initial intermediate in aqueous-phase Si–Ge bond breaking by HF2⁻ in the Si(GeH3)(OH)2–GeH3 cluster model of SiGe, 4 further explicit waters, etchant at 1 mol/L, associative path; at this point: adduct; B3LYP-D4/C-PCM; length of the Si–Ge bond to the leaving group 2.492 Å; length of the new Si-F bond 1.795 Å; angle between the newly bound group and the leaving group at the reaction center 177 deg